According to LDA, rhombohedral Hf$_{2}$V$_{3}$Mn [R-3m] has a DOS within ~0.2 eV of E$_{F}$ of 1.160 states/eV per atom. At the r2SCAN+SOC level, rhombohedral Ga$_{4}$AlN$_{2}$As$_{3}$ [R3m] (on the lattice of Ga4AlN2P3) shows a DOS within ~0.2 eV of E$_{F}$ of 0.079 states/eV per atom. According to WC, LuTi2InC [P4/mmm] (on the lattice of ScTi2InC) has a DOS within ~0.2 eV of E$_{F}$ of 0.658 states/eV per atom. At the LDA level, B2 NiMn shows a DOS within ~0.2 eV of E$_{F}$ of 0.855 states/eV per atom, a mean carrier speed at the Fermi energy of 3.128 10⁵ m/s, a spin polarization near the Fermi level of -59.70 % and a maximum local spin moment of 3.352 Bohr magnetons. According to rVV10, trigonal TiPt$_{2}$Se$_{4}$Te$_{2}$ [P-3m1] (+2% uniaxial strain along [11-20]) has a DOS within ~0.2 eV of E$_{F}$ of 0.407 states/eV per atom, a spin polarization near the Fermi level of 54.67 %, a maximum local spin moment of 0.330 Bohr magnetons, an energy relative to the unstrained structure of 2.673 meV per atom and a stress along the uniaxial loading direction (positive for tension) of 1.781 GPa. According to GGA-PBEsol, cubic MgTiCuZn [F-43m] has a DOS within ~0.2 eV of E$_{F}$ of 0.521 states/eV per atom, a mean carrier speed at the Fermi energy of 4.279 10⁵ m/s, a Voigt–Reuss–Hill shear modulus of 56.36 GPa, a Young's modulus E in the Hill approximation of 143.0 GPa, an elastic stiffness constant C$_{11}$ of 140.9 GPa and an elastic stiffness constant C$_{12}$ of 84.20 GPa. According to SCAN, L21 TiCu$_{2}$Al (+3% uniaxial strain along [110], other dimensions held) has a DOS within ~0.2 eV of E$_{F}$ of 0.412 states/eV per atom and a mean carrier speed at the Fermi energy of 5.196 10⁵ m/s. According to r2SCAN+rVV10, LaPdTe [P-6m2] has a DOS within ~0.2 eV of E$_{F}$ of 0.761 states/eV per atom and a mean carrier speed at the Fermi energy of 3.428 10⁵ m/s.